crystal  space group  functional  remark  alloy formation enthalpy from the P6/mmm parent compounds LaPd5 and LaPt5 [meV atom⁻¹]
orthorhombic LaPd2Pt3  Cmmm, No. 65  r2SCAN+SOC  doubtful: it includes the strain energy of another functional's geometry  12.21